According to LAK with a full core hole on r²SCAN geometries, an O atom (neighbours Ga at 1.87 Å (which has 5 O), Zn at 1.97 Å (4 O), In at 2.18 Å (6 O), In at 2.49 Å (6 O)) in a-In–Ga–Zn–O with cation ratio In:Ga:Zn = 2:1:3 (no defects, quench #6, broadening = 1 eV, energy calibrated to expt. ZnO peak) (remark: such values missed their lab check; a learned potential made the glass) has an O K-edge onset energy (σ = 0.25 Mb) of 531.60 eV, an O K-edge absorption centroid position in the 528–548 eV window of 539.09 eV, an O K-edge XANES peak energy (peak 1 of 5) of 534.6 eV, a photon energy of O K-edge absorption peak 2 of 5 of 537.4 eV, a photon energy at the 3rd of 5 O K-edge absorption maxima of 540.6 eV and a location of the 4th of 5 maxima in the O K-edge absorption cross-section of 543.8 eV.

According to LAK on r²SCAN geometries, a Ga atom (bonded to 4 O; to 5 O without the defect; 2.32 Å from the defect) at an O vacancy holding two H (charge +2; as one H on metal and a hydroxyl; the missing O was bonded to 2 In, 1 Ga and 1 Zn; nearest metals In at 2.2 Å, Zn at 2.2 Å, In at 2.3 Å, Ga at 2.3 Å and In at 3.4 Å) in a-In–Ga–Zn–O with cation ratio In:Ga:Zn = 5:1:3 (remark: such values missed their lab check; a learned potential made the glass) has a quadrupole interaction constant C_Q of the ⁷¹Ga nucleus of 32.4 MHz.

According to DD-PBE0 on r²SCAN geometries, niobium interstitial in hydrogenated silicon nitride glass (SiN:H), 20 at.% hydrogen (defect charge 0, energetically preferred site of each cell, arithmetic mean over cells) (remark: not checked against measurements; the glass is a bond-switching model) has a solution energy (atomic Nb reference) of -4.92 eV.

At the r2SCAN level, an O atom (bonded to 2 In and 1 Ga; 2.68 Å from the defect) at an O vacancy holding two H (charge 0; as two H on metals; the missing O was bonded to 4 In; nearest metals In at 2.2 Å, In at 2.2 Å, In at 2.3 Å, In at 2.4 Å and Ga at 3.7 Å) in amorphous InGaO_x (In/Ga = 2/1) (remark: not checked against measurements; a learned potential made the glass; with the core hole its sign may differ) shows an initial-state ΔBE(O 1s) vs. the O mean in the defect-free film of -0.19 eV and an initial-state oxygen 1s core-electron binding energy minus that of the same atom without the defect of 0.12 eV.